Simulation summary

* F-terminated Si(111) (one F per surface Si atom), recoil ejection of SiF from the surface, whole SiF group kicked along the outward surface normal, 3 Si–Si bonds to the surface, group's Si atom 1.61 Å below the topmost atom, 1.15 nm² cell, 0 K: PBEsol on r2SCAN geometries (remark: the same calculation in r2SCAN missed its lab check on differences between elements' cohesive energies) neutral SiF removal energy at frozen geometry 5.89 eV